Relaxed structures from a DFT study of the reaction CH3* + H* → CH2* + H2(g) (elimination from an adsorbed fragment; the group's H leaves with the other site's H) at two neighbouring atoms of a step's edge (C-CH3 and C-H) on otherwise H-covered 4H-SiC(0001) with bilayer steps

They can include metastable forms and reference structures, such as a clean host or a free molecule. Learned potentials proposed many of the starting structures, and made any amorphous part.

A slab (C81H64Si80), relaxed in r2SCAN+rVV10 with the first 96 atoms held:
225
Lattice="12.2996 0 0 0 21.3035 0 0 0 20" pbc="T T F"
H 0 1.775 6
H 3.075 1.775 6
H 6.15 1.775 6
H 9.225 1.775 6
H 1.537 4.438 6
H 4.612 4.438 6
H 7.687 4.438 6
H 10.762 4.438 6
H 0 7.101 6
H 3.075 7.101 6
H 6.15 7.101 6
H 9.225 7.101 6
H 1.537 9.764 6
H 4.612 9.764 6
H 7.687 9.764 6
H 10.762 9.764 6
H 0 12.427 6
H 3.075 12.427 6
H 6.15 12.427 6
H 9.225 12.427 6
H 1.537 15.09 6
H 4.612 15.09 6
H 7.687 15.09 6
H 10.762 15.09 6
H 0 17.753 6
H 3.075 17.753 6
H 6.15 17.753 6
H 9.225 17.753 6
H 1.537 20.416 6
H 4.612 20.416 6
H 7.687 20.416 6
H 10.762 20.416 6
C 0 1.775 7.08
C 3.075 1.775 7.08
C 6.15 1.775 7.08
C 9.225 1.775 7.08
C 1.537 4.438 7.08
C 4.612 4.438 7.08
C 7.687 4.438 7.08
C 10.762 4.438 7.08
C 0 7.101 7.08
C 3.075 7.101 7.08
C 6.15 7.101 7.08
C 9.225 7.101 7.08
C 1.537 9.764 7.08
C 4.612 9.764 7.08
C 7.687 9.764 7.08
C 10.762 9.764 7.08
C 0 12.427 7.08
C 3.075 12.427 7.08
C 6.15 12.427 7.08
C 9.225 12.427 7.08
C 1.537 15.09 7.08
C 4.612 15.09 7.08
C 7.687 15.09 7.08
C 10.762 15.09 7.08
C 0 17.753 7.08
C 3.075 17.753 7.08
C 6.15 17.753 7.08
C 9.225 17.753 7.08
C 1.537 20.416 7.08
C 4.612 20.416 7.08
C 7.687 20.416 7.08
C 10.762 20.416 7.08
Si 0 0 7.707
Si 3.075 0 7.707
Si 6.15 0 7.707
Si 9.225 0 7.707
Si 1.537 2.663 7.707
Si 4.612 2.663 7.707
Si 7.687 2.663 7.707
Si 10.762 2.663 7.707
Si 0 5.326 7.707
Si 3.075 5.326 7.707
Si 6.15 5.326 7.707
Si 9.225 5.326 7.707
Si 1.537 7.989 7.707
Si 4.612 7.989 7.707
Si 7.687 7.989 7.707
Si 10.762 7.989 7.707
Si 0 10.652 7.707
Si 3.075 10.652 7.707
Si 6.15 10.652 7.707
Si 9.225 10.652 7.707
Si 1.537 13.315 7.707
Si 4.612 13.315 7.707
Si 7.687 13.315 7.707
Si 10.762 13.315 7.707
Si 0 15.978 7.707
Si 3.075 15.978 7.707
Si 6.15 15.978 7.707
Si 9.225 15.978 7.707
Si 1.537 18.641 7.707
Si 4.612 18.641 7.707
Si 7.687 18.641 7.707
Si 10.762 18.641 7.707
C -0.001 0.005 9.546
C 3.074 0.005 9.546
C 6.149 0.006 9.546
C 9.223 0.006 9.546
C 1.536 2.647 9.578
C 4.61 2.648 9.579
C 10.76 2.648 9.578
C 7.685 2.65 9.579
C 3.073 5.295 9.601
C 6.144 5.3 9.604
C 9.222 5.297 9.6
C 12.297 5.295 9.601
C 1.534 7.965 9.603
C 4.608 7.977 9.613
C 7.684 7.972 9.592
C 10.759 7.968 9.602
C 0.003 10.643 9.609
C 3.074 10.644 9.619
C 9.224 10.645 9.608
C 6.157 10.658 9.621
C 1.541 13.32 9.596
C 4.613 13.325 9.59
C 7.7 13.328 9.583
C 10.766 13.321 9.593
C 0.001 15.995 9.6
C 3.075 15.996 9.6
C 6.151 15.995 9.6
C 9.228 15.997 9.6
C 1.537 18.676 9.649
C 4.613 18.676 9.649
C 7.687 18.677 9.649
C 10.762 18.677 9.649
Si 3.073 1.754 10.172
Si 6.148 1.756 10.172
Si 9.222 1.756 10.171
Si 12.297 1.754 10.171
Si 1.532 4.396 10.228
Si 4.611 4.399 10.231
Si 7.685 4.403 10.227
Si 10.757 4.399 10.23
Si 3.067 7.061 10.23
Si 6.154 7.075 10.229
Si 9.216 7.071 10.237
Si 12.29 7.064 10.233
Si 1.532 9.738 10.245
Si 10.756 9.747 10.244
Si 4.63 9.76 10.217
Si 0 12.428 10.206
Si 3.079 12.435 10.206
Si 9.228 12.425 10.215
Si 6.167 12.454 10.192
Si 1.538 15.102 10.214
Si 4.613 15.103 10.212
Si 7.692 15.101 10.211
Si 10.764 15.098 10.213
Si 0 17.771 10.244
Si 3.075 17.772 10.244
Si 6.15 17.771 10.244
Si 9.226 17.772 10.244
Si 7.693 9.753 10.305
Si 1.536 20.494 10.256
Si 4.612 20.495 10.256
Si 7.686 20.495 10.257
Si 10.76 20.495 10.256
H 0.007 12.461 11.698
H 3.085 12.463 11.701
H 9.233 12.483 11.702
H 6.198 12.606 11.666
H 1.539 15.093 11.704
H 4.611 15.09 11.702
H 7.69 15.09 11.701
H 10.765 15.094 11.704
H 0.001 17.736 11.736
H 3.075 17.736 11.736
H 6.15 17.736 11.736
H 9.225 17.737 11.736
C 3.07 1.581 12.048
C 6.146 1.585 12.048
C 9.219 1.586 12.048
C 12.295 1.579 12.047
C 1.527 4.279 12.115
C 4.604 4.284 12.119
C 7.677 4.295 12.116
C 10.757 4.286 12.117
C 3.055 6.957 12.119
C 6.114 6.992 12.123
C 9.226 6.993 12.122
C 12.289 6.983 12.12
C 1.528 9.614 12.125
C 10.762 9.64 12.114
C 4.495 9.679 12.131
C 7.696 9.654 12.117
Si 1.533 0.512 12.345
Si 4.61 0.515 12.346
Si 7.684 0.516 12.346
Si 10.756 0.515 12.346
H 10.762 10.655 12.535
H 1.55 10.623 12.56
Si 3.066 3.353 12.72
Si 6.145 3.359 12.72
Si 9.219 3.363 12.718
Si 12.289 3.352 12.719
Si 1.512 6.061 12.732
Si 4.598 6.067 12.741
Si 7.693 6.087 12.732
Si 10.747 6.081 12.733
Si 9.191 8.817 12.737
Si 3.017 8.694 12.767
Si 6.356 8.731 12.806
Si 12.273 8.758 12.751
H 5.676 11.384 12.77
C 4.975 10.602 13.028
H 1.534 21.195 13.697
H 4.61 21.198 13.698
H 7.684 21.2 13.698
H 10.755 21.198 13.697
H 4.651 10.581 14.069
H 3.065 3.344 14.21
H 6.146 3.349 14.21
H 12.294 3.342 14.209
H 9.214 3.351 14.209
H 1.524 6.079 14.224
H 4.591 6.087 14.233
H 7.67 6.098 14.223
H 10.76 6.081 14.225
H 9.23 8.757 14.23
H 12.293 8.761 14.242
H 6.231 8.641 14.285
H 3.092 8.743 14.256

A slab (C81H64Si80), relaxed in r2SCAN+rVV10 with the first 96 atoms held:
225
Lattice="12.2996 0 0 0 21.3035 0 0 0 20" pbc="T T F"
H 0 1.775 6
H 3.075 1.775 6
H 6.15 1.775 6
H 9.225 1.775 6
H 1.537 4.438 6
H 4.612 4.438 6
H 7.687 4.438 6
H 10.762 4.438 6
H 0 7.101 6
H 3.075 7.101 6
H 6.15 7.101 6
H 9.225 7.101 6
H 1.537 9.764 6
H 4.612 9.764 6
H 7.687 9.764 6
H 10.762 9.764 6
H 0 12.427 6
H 3.075 12.427 6
H 6.15 12.427 6
H 9.225 12.427 6
H 1.537 15.09 6
H 4.612 15.09 6
H 7.687 15.09 6
H 10.762 15.09 6
H 0 17.753 6
H 3.075 17.753 6
H 6.15 17.753 6
H 9.225 17.753 6
H 1.537 20.416 6
H 4.612 20.416 6
H 7.687 20.416 6
H 10.762 20.416 6
C 0 1.775 7.08
C 3.075 1.775 7.08
C 6.15 1.775 7.08
C 9.225 1.775 7.08
C 1.537 4.438 7.08
C 4.612 4.438 7.08
C 7.687 4.438 7.08
C 10.762 4.438 7.08
C 0 7.101 7.08
C 3.075 7.101 7.08
C 6.15 7.101 7.08
C 9.225 7.101 7.08
C 1.537 9.764 7.08
C 4.612 9.764 7.08
C 7.687 9.764 7.08
C 10.762 9.764 7.08
C 0 12.427 7.08
C 3.075 12.427 7.08
C 6.15 12.427 7.08
C 9.225 12.427 7.08
C 1.537 15.09 7.08
C 4.612 15.09 7.08
C 7.687 15.09 7.08
C 10.762 15.09 7.08
C 0 17.753 7.08
C 3.075 17.753 7.08
C 6.15 17.753 7.08
C 9.225 17.753 7.08
C 1.537 20.416 7.08
C 4.612 20.416 7.08
C 7.687 20.416 7.08
C 10.762 20.416 7.08
Si 0 0 7.707
Si 3.075 0 7.707
Si 6.15 0 7.707
Si 9.225 0 7.707
Si 1.537 2.663 7.707
Si 4.612 2.663 7.707
Si 7.687 2.663 7.707
Si 10.762 2.663 7.707
Si 0 5.326 7.707
Si 3.075 5.326 7.707
Si 6.15 5.326 7.707
Si 9.225 5.326 7.707
Si 1.537 7.989 7.707
Si 4.612 7.989 7.707
Si 7.687 7.989 7.707
Si 10.762 7.989 7.707
Si 0 10.652 7.707
Si 3.075 10.652 7.707
Si 6.15 10.652 7.707
Si 9.225 10.652 7.707
Si 1.537 13.315 7.707
Si 4.612 13.315 7.707
Si 7.687 13.315 7.707
Si 10.762 13.315 7.707
Si 0 15.978 7.707
Si 3.075 15.978 7.707
Si 6.15 15.978 7.707
Si 9.225 15.978 7.707
Si 1.537 18.641 7.707
Si 4.612 18.641 7.707
Si 7.687 18.641 7.707
Si 10.762 18.641 7.707
C -0.001 0.005 9.546
C 3.074 0.005 9.546
C 6.149 0.006 9.546
C 9.223 0.006 9.546
C 1.536 2.647 9.578
C 4.61 2.648 9.579
C 10.76 2.648 9.578
C 7.685 2.65 9.579
C 3.073 5.295 9.601
C 6.144 5.3 9.604
C 9.222 5.297 9.6
C 12.297 5.295 9.601
C 1.534 7.965 9.603
C 4.608 7.977 9.613
C 7.684 7.972 9.592
C 10.759 7.968 9.602
C 0.003 10.643 9.609
C 3.074 10.644 9.619
C 9.224 10.645 9.608
C 6.157 10.658 9.621
C 1.541 13.32 9.596
C 4.613 13.325 9.59
C 7.7 13.328 9.582
C 10.766 13.321 9.593
C 0.001 15.995 9.6
C 3.075 15.996 9.6
C 6.151 15.995 9.6
C 9.228 15.997 9.6
C 1.537 18.676 9.649
C 4.613 18.676 9.649
C 7.687 18.677 9.649
C 10.762 18.677 9.649
Si 3.073 1.754 10.172
Si 6.148 1.756 10.172
Si 9.222 1.756 10.171
Si 12.297 1.754 10.171
Si 1.532 4.396 10.228
Si 4.611 4.399 10.23
Si 7.685 4.403 10.227
Si 10.757 4.399 10.23
Si 3.067 7.061 10.229
Si 6.154 7.075 10.229
Si 9.216 7.071 10.237
Si 12.29 7.064 10.233
Si 1.532 9.738 10.245
Si 10.756 9.747 10.244
Si 4.63 9.76 10.217
Si 0 12.428 10.206
Si 3.079 12.435 10.206
Si 9.228 12.425 10.215
Si 6.167 12.454 10.192
Si 1.538 15.102 10.214
Si 4.613 15.103 10.212
Si 7.692 15.101 10.211
Si 10.764 15.098 10.213
Si 0 17.771 10.244
Si 3.075 17.772 10.244
Si 6.15 17.771 10.245
Si 9.226 17.771 10.245
Si 7.693 9.753 10.305
Si 1.536 20.494 10.256
Si 4.612 20.495 10.256
Si 7.686 20.495 10.257
Si 10.76 20.495 10.256
H 0.007 12.461 11.698
H 3.085 12.462 11.701
H 9.233 12.483 11.702
H 6.199 12.606 11.666
H 1.54 15.093 11.704
H 4.61 15.09 11.702
H 7.691 15.09 11.701
H 10.765 15.093 11.704
H 0.001 17.736 11.736
H 3.075 17.736 11.736
H 6.15 17.736 11.736
H 9.225 17.737 11.736
C 3.071 1.58 12.048
C 6.146 1.585 12.048
C 9.219 1.586 12.047
C 12.295 1.579 12.047
C 1.528 4.279 12.116
C 4.604 4.284 12.119
C 7.677 4.295 12.116
C 10.757 4.286 12.117
C 3.055 6.958 12.119
C 6.114 6.991 12.123
C 9.225 6.993 12.122
C 12.289 6.983 12.12
C 1.528 9.614 12.125
C 10.762 9.64 12.114
C 4.495 9.679 12.13
C 7.695 9.654 12.118
Si 1.533 0.512 12.346
Si 4.61 0.515 12.346
Si 7.684 0.516 12.346
Si 10.756 0.515 12.346
H 10.762 10.655 12.535
H 1.55 10.623 12.56
Si 3.066 3.352 12.72
Si 6.145 3.359 12.72
Si 9.219 3.362 12.718
Si 12.289 3.352 12.719
Si 1.512 6.061 12.732
Si 4.597 6.067 12.741
Si 7.693 6.087 12.732
Si 10.747 6.081 12.733
Si 9.19 8.817 12.737
Si 3.018 8.694 12.767
Si 6.355 8.73 12.806
Si 12.273 8.758 12.751
H 5.674 11.387 12.768
C 4.976 10.603 13.027
H 1.534 21.195 13.697
H 4.61 21.198 13.698
H 7.684 21.2 13.698
H 10.755 21.199 13.697
H 4.653 10.582 14.069
H 3.065 3.344 14.21
H 6.145 3.348 14.21
H 12.294 3.341 14.209
H 9.215 3.351 14.209
H 1.524 6.079 14.224
H 4.59 6.086 14.233
H 7.67 6.097 14.223
H 10.76 6.081 14.225
H 9.23 8.758 14.23
H 12.293 8.761 14.242
H 6.23 8.642 14.285
H 3.093 8.744 14.256

A slab (C81H64Si80), relaxed in r2SCAN+rVV10 with the first 96 atoms held:
225
Lattice="12.2996 0 0 0 21.3035 0 0 0 20" pbc="T T F"
H 0 1.775 6
H 3.075 1.775 6
H 6.15 1.775 6
H 9.225 1.775 6
H 1.537 4.438 6
H 4.612 4.438 6
H 7.687 4.438 6
H 10.762 4.438 6
H 0 7.101 6
H 3.075 7.101 6
H 6.15 7.101 6
H 9.225 7.101 6
H 1.537 9.764 6
H 4.612 9.764 6
H 7.687 9.764 6
H 10.762 9.764 6
H 0 12.427 6
H 3.075 12.427 6
H 6.15 12.427 6
H 9.225 12.427 6
H 1.537 15.09 6
H 4.612 15.09 6
H 7.687 15.09 6
H 10.762 15.09 6
H 0 17.753 6
H 3.075 17.753 6
H 6.15 17.753 6
H 9.225 17.753 6
H 1.537 20.416 6
H 4.612 20.416 6
H 7.687 20.416 6
H 10.762 20.416 6
C 0 1.775 7.08
C 3.075 1.775 7.08
C 6.15 1.775 7.08
C 9.225 1.775 7.08
C 1.537 4.438 7.08
C 4.612 4.438 7.08
C 7.687 4.438 7.08
C 10.762 4.438 7.08
C 0 7.101 7.08
C 3.075 7.101 7.08
C 6.15 7.101 7.08
C 9.225 7.101 7.08
C 1.537 9.764 7.08
C 4.612 9.764 7.08
C 7.687 9.764 7.08
C 10.762 9.764 7.08
C 0 12.427 7.08
C 3.075 12.427 7.08
C 6.15 12.427 7.08
C 9.225 12.427 7.08
C 1.537 15.09 7.08
C 4.612 15.09 7.08
C 7.687 15.09 7.08
C 10.762 15.09 7.08
C 0 17.753 7.08
C 3.075 17.753 7.08
C 6.15 17.753 7.08
C 9.225 17.753 7.08
C 1.537 20.416 7.08
C 4.612 20.416 7.08
C 7.687 20.416 7.08
C 10.762 20.416 7.08
Si 0 0 7.707
Si 3.075 0 7.707
Si 6.15 0 7.707
Si 9.225 0 7.707
Si 1.537 2.663 7.707
Si 4.612 2.663 7.707
Si 7.687 2.663 7.707
Si 10.762 2.663 7.707
Si 0 5.326 7.707
Si 3.075 5.326 7.707
Si 6.15 5.326 7.707
Si 9.225 5.326 7.707
Si 1.537 7.989 7.707
Si 4.612 7.989 7.707
Si 7.687 7.989 7.707
Si 10.762 7.989 7.707
Si 0 10.652 7.707
Si 3.075 10.652 7.707
Si 6.15 10.652 7.707
Si 9.225 10.652 7.707
Si 1.537 13.315 7.707
Si 4.612 13.315 7.707
Si 7.687 13.315 7.707
Si 10.762 13.315 7.707
Si 0 15.978 7.707
Si 3.075 15.978 7.707
Si 6.15 15.978 7.707
Si 9.225 15.978 7.707
Si 1.537 18.641 7.707
Si 4.612 18.641 7.707
Si 7.687 18.641 7.707
Si 10.762 18.641 7.707
C 0 0.012 9.545
C 3.071 0.001 9.546
C 9.229 0.001 9.546
C 6.15 21.301 9.545
C 4.609 2.634 9.574
C 7.69 2.634 9.574
C 1.538 2.656 9.581
C 10.761 2.656 9.581
C 0 5.306 9.605
C 3.079 5.305 9.609
C 6.15 5.257 9.575
C 9.221 5.305 9.608
C 1.543 7.974 9.609
C 4.625 7.968 9.604
C 7.675 7.968 9.604
C 10.757 7.974 9.609
C 0 10.64 9.62
C 3.1 10.635 9.63
C 9.2 10.635 9.63
C 6.15 10.688 9.614
C 1.54 13.315 9.598
C 4.596 13.341 9.57
C 7.703 13.341 9.57
C 10.759 13.315 9.598
C 0 15.99 9.6
C 3.07 16 9.599
C 6.15 15.997 9.601
C 9.229 16 9.599
C 1.534 18.677 9.649
C 4.611 18.675 9.648
C 7.689 18.675 9.649
C 10.765 18.676 9.649
Si 3.07 1.749 10.171
Si 6.15 1.745 10.169
Si 9.229 1.749 10.171
Si 0 1.763 10.174
Si 1.539 4.411 10.235
Si 4.607 4.38 10.221
Si 7.693 4.38 10.221
Si 10.761 4.411 10.235
Si 6.15 7.013 10.193
Si 0 7.078 10.239
Si 3.086 7.082 10.247
Si 9.214 7.082 10.247
Si 0 12.427 10.21
Si 3.085 12.427 10.21
Si 9.215 12.427 10.209
Si 6.15 12.499 10.155
Si 1.538 15.098 10.214
Si 4.606 15.109 10.208
Si 7.693 15.109 10.208
Si 10.762 15.097 10.214
Si 0 17.768 10.244
Si 3.072 17.774 10.244
Si 6.15 17.773 10.244
Si 9.228 17.774 10.244
Si 1.553 9.748 10.259
Si 4.667 9.745 10.28
Si 7.633 9.745 10.28
Si 10.747 9.748 10.259
Si 1.532 20.495 10.256
Si 4.61 20.491 10.254
Si 7.69 20.491 10.254
Si 10.767 20.495 10.256
H 6.15 12.802 11.605
H 0 12.468 11.702
H 3.11 12.473 11.702
H 9.19 12.473 11.701
H 1.539 15.092 11.705
H 4.604 15.087 11.698
H 7.696 15.086 11.698
H 10.761 15.092 11.704
H 0 17.732 11.736
H 3.073 17.738 11.736
H 6.15 17.739 11.736
H 9.226 17.738 11.736
C 3.065 1.569 12.047
C 6.15 1.565 12.045
C 9.235 1.569 12.047
C 6.15 6.756 12.041
C 0 1.602 12.05
C 4.593 4.235 12.105
C 7.707 4.235 12.105
C 1.544 4.319 12.125
C 10.756 4.319 12.125
C 0 7.021 12.129
C 3.113 7.045 12.146
C 9.186 7.046 12.146
C 1.582 9.662 12.145
C 10.718 9.663 12.145
C 4.858 9.615 12.167
C 7.442 9.615 12.167
Si 1.526 0.513 12.346
Si 4.606 0.504 12.344
Si 7.693 0.504 12.344
Si 10.773 0.513 12.346
H 6.15 11.513 12.433
H 1.551 10.692 12.533
H 10.749 10.692 12.533
Si 3.06 3.338 12.718
Si 6.15 3.333 12.713
Si 9.24 3.338 12.718
Si 0 3.389 12.723
Si 4.593 6.002 12.719
Si 7.707 6.002 12.719
Si 1.551 6.129 12.744
Si 10.749 6.129 12.744
Si 6.15 8.407 12.711
Si 0 8.8 12.764
Si 3.191 8.872 12.801
Si 9.108 8.872 12.801
C 6.149 10.488 12.758
H 1.52 21.195 13.697
H 4.606 21.186 13.695
H 7.693 21.186 13.696
H 10.78 21.194 13.696
H 6.149 10.492 13.851
H 3.065 3.329 14.209
H 6.15 3.338 14.203
H 9.234 3.329 14.209
H 0 3.368 14.213
H 4.641 6.029 14.21
H 7.659 6.029 14.21
H 1.544 6.125 14.235
H 10.756 6.125 14.235
H 6.149 8.327 14.199
H 0 8.796 14.255
H 3.165 8.858 14.29
H 9.134 8.858 14.29

A slab (C81H64Si80), relaxed in r2SCAN+rVV10 with the first 96 atoms held:
225
Lattice="12.2996 0 0 0 21.3035 0 0 0 20" pbc="T T F"
H 0 1.775 6
H 3.075 1.775 6
H 6.15 1.775 6
H 9.225 1.775 6
H 1.537 4.438 6
H 4.612 4.438 6
H 7.687 4.438 6
H 10.762 4.438 6
H 0 7.101 6
H 3.075 7.101 6
H 6.15 7.101 6
H 9.225 7.101 6
H 1.537 9.764 6
H 4.612 9.764 6
H 7.687 9.764 6
H 10.762 9.764 6
H 0 12.427 6
H 3.075 12.427 6
H 6.15 12.427 6
H 9.225 12.427 6
H 1.537 15.09 6
H 4.612 15.09 6
H 7.687 15.09 6
H 10.762 15.09 6
H 0 17.753 6
H 3.075 17.753 6
H 6.15 17.753 6
H 9.225 17.753 6
H 1.537 20.416 6
H 4.612 20.416 6
H 7.687 20.416 6
H 10.762 20.416 6
C 0 1.775 7.08
C 3.075 1.775 7.08
C 6.15 1.775 7.08
C 9.225 1.775 7.08
C 1.537 4.438 7.08
C 4.612 4.438 7.08
C 7.687 4.438 7.08
C 10.762 4.438 7.08
C 0 7.101 7.08
C 3.075 7.101 7.08
C 6.15 7.101 7.08
C 9.225 7.101 7.08
C 1.537 9.764 7.08
C 4.612 9.764 7.08
C 7.687 9.764 7.08
C 10.762 9.764 7.08
C 0 12.427 7.08
C 3.075 12.427 7.08
C 6.15 12.427 7.08
C 9.225 12.427 7.08
C 1.537 15.09 7.08
C 4.612 15.09 7.08
C 7.687 15.09 7.08
C 10.762 15.09 7.08
C 0 17.753 7.08
C 3.075 17.753 7.08
C 6.15 17.753 7.08
C 9.225 17.753 7.08
C 1.537 20.416 7.08
C 4.612 20.416 7.08
C 7.687 20.416 7.08
C 10.762 20.416 7.08
Si 0 0 7.707
Si 3.075 0 7.707
Si 6.15 0 7.707
Si 9.225 0 7.707
Si 1.537 2.663 7.707
Si 4.612 2.663 7.707
Si 7.687 2.663 7.707
Si 10.762 2.663 7.707
Si 0 5.326 7.707
Si 3.075 5.326 7.707
Si 6.15 5.326 7.707
Si 9.225 5.326 7.707
Si 1.537 7.989 7.707
Si 4.612 7.989 7.707
Si 7.687 7.989 7.707
Si 10.762 7.989 7.707
Si 0 10.652 7.707
Si 3.075 10.652 7.707
Si 6.15 10.652 7.707
Si 9.225 10.652 7.707
Si 1.537 13.315 7.707
Si 4.612 13.315 7.707
Si 7.687 13.315 7.707
Si 10.762 13.315 7.707
Si 0 15.978 7.707
Si 3.075 15.978 7.707
Si 6.15 15.978 7.707
Si 9.225 15.978 7.707
Si 1.537 18.641 7.707
Si 4.612 18.641 7.707
Si 7.687 18.641 7.707
Si 10.762 18.641 7.707
C 0 0.005 9.545
C 3.075 0.004 9.546
C 6.15 0.004 9.546
C 9.225 0.004 9.546
C 1.538 2.647 9.578
C 4.613 2.645 9.578
C 7.688 2.646 9.578
C 10.763 2.647 9.578
C 0.001 5.296 9.601
C 3.077 5.295 9.6
C 6.149 5.293 9.599
C 9.226 5.295 9.602
C 1.539 7.968 9.604
C 4.614 7.978 9.618
C 7.687 7.963 9.6
C 10.763 7.968 9.604
C 0.002 10.643 9.611
C 9.226 10.645 9.609
C 3.076 10.65 9.618
C 6.149 10.655 9.614
C 1.527 13.328 9.58
C 4.611 13.323 9.598
C 7.694 13.327 9.584
C 10.761 13.32 9.596
C 3.074 15.995 9.6
C 6.15 15.995 9.6
C 9.226 15.996 9.599
C 12.298 15.996 9.6
C 1.537 18.676 9.649
C 4.612 18.675 9.649
C 7.687 18.676 9.649
C 10.762 18.677 9.649
Si 0.001 1.754 10.172
Si 3.075 1.753 10.172
Si 6.15 1.753 10.172
Si 9.226 1.753 10.172
Si 1.538 4.398 10.23
Si 4.613 4.395 10.229
Si 7.688 4.397 10.229
Si 10.763 4.398 10.23
Si 0.001 7.065 10.235
Si 3.077 7.064 10.234
Si 6.151 7.061 10.236
Si 9.226 7.065 10.238
Si 1.54 9.744 10.249
Si 10.762 9.744 10.246
Si 7.684 9.756 10.242
Si -0.001 12.43 10.204
Si 3.058 12.444 10.192
Si 6.163 12.444 10.207
Si 9.222 12.429 10.209
Si 1.534 15.102 10.21
Si 4.612 15.102 10.215
Si 7.689 15.101 10.211
Si 10.762 15.101 10.214
Si -0.001 17.772 10.244
Si 3.074 17.771 10.244
Si 6.15 17.771 10.244
Si 9.225 17.772 10.244
Si 4.617 9.762 10.27
Si 1.537 20.494 10.256
Si 4.613 20.494 10.256
Si 7.688 20.494 10.256
Si 10.763 20.494 10.256
H 0.01 12.467 11.696
H 2.971 12.528 11.671
H 6.219 12.512 11.687
H 9.212 12.455 11.701
H 1.535 15.084 11.7
H 4.611 15.095 11.706
H 7.69 15.089 11.702
H 10.762 15.094 11.704
H 0 17.737 11.736
H 3.074 17.736 11.736
H 6.15 17.736 11.736
H 9.225 17.737 11.736
C 0.001 1.58 12.047
C 3.074 1.579 12.047
C 6.151 1.579 12.047
C 9.227 1.58 12.047
C 1.538 4.285 12.117
C 4.611 4.277 12.115
C 7.692 4.28 12.116
C 10.766 4.285 12.117
C 6.151 6.95 12.12
C 0.004 6.987 12.122
C 3.077 6.973 12.119
C 9.233 6.978 12.127
C 7.679 9.495 12.072
C 1.548 9.627 12.127
C 10.768 9.635 12.122
C 4.631 9.656 12.171
Si 1.537 0.511 12.345
Si 4.613 0.512 12.346
Si 7.689 0.512 12.346
Si 10.764 0.512 12.345
H 10.77 10.649 12.546
H 1.56 10.639 12.556
Si 0.002 3.354 12.719
Si 3.074 3.351 12.719
Si 6.152 3.353 12.718
Si 9.229 3.353 12.719
Si 1.537 6.074 12.735
Si 4.61 6.061 12.736
Si 7.695 6.067 12.736
Si 10.771 6.075 12.738
H 4.379 11.844 12.704
Si 3.075 8.74 12.759
Si 6.151 8.719 12.757
Si 0.005 8.764 12.754
Si 9.234 8.769 12.759
C 4.707 10.867 13.017
H 1.537 21.193 13.697
H 4.613 21.194 13.697
H 7.689 21.194 13.697
H 10.764 21.194 13.697
H 5.009 10.771 14.056
H 0.002 3.343 14.209
H 3.074 3.342 14.209
H 6.151 3.344 14.209
H 9.228 3.343 14.209
H 1.539 6.085 14.226
H 4.607 6.075 14.227
H 7.692 6.077 14.228
H 10.774 6.082 14.229
H 3.09 8.736 14.247
H 6.136 8.713 14.246
H 0.002 8.765 14.244
H 9.224 8.776 14.249
